{"compound": "Ti6GaBSb", "space_group": "P-6", "system": "neutral point defect H_i, 27-atom cell, from the pure elements", "method": "PBE", "formation energy [eV]": -0.7}
{"compound": "LaY2LuO6", "space_group": "P3m1", "system": "neutral O vacancy (next to 3 La, 6 O and 3 Y), 30-atom cell, from the pure elements", "method": "PBEsol", "formation energy [eV]": 6.4}